With PBEsol, we obtain for Ni₆BiSb (space group No. 65) a cell volume per atom of 13 A^3/atom.